First-principles data

H trapped at a vacancy of Al in AuAl2 in Fm-3m (H next to 1 Au and 1 Al) was studied in r2SCAN+rVV10 on rescaled r2SCAN geometries (remark: not checked against measurements), where its vacancy trapping energy of interstitial hydrogen neglecting zero-point energy (positive when trapping is favorable) equals 0.74 eV and its Eb(H–vacancy) for interstitial H (positive = bound, incl. r²SCAN ZPE) equals 0.76 eV. H at a vacancy trap on the C sublattice of cubic titanium carbide (TiC) in #225 (H next to 6 Ti) was studied in r2SCAN (remark: not checked against measurements), where its vacancy trapping energy of interstitial hydrogen neglecting zero-point energy (positive when trapping is favorable) equals 1.94 eV and its E_bind(H_i–vacancy) incl. ZPE (attraction positive) equals 2.09 eV. Within RPBE on rescaled r2SCAN geometries, H at a vacancy trap on the Rh sublattice of cubic rhodium aluminide (RhAl) in #221 (H next to 1 Rh and 4 Al) (remark: not checked against measurements) is found to have a vacancy trapping energy of interstitial hydrogen neglecting zero-point energy (positive when trapping is favorable) of 0.76 eV and an Eb(H–vacancy) for interstitial H (positive = bound, incl. r²SCAN ZPE) of 0.74 eV.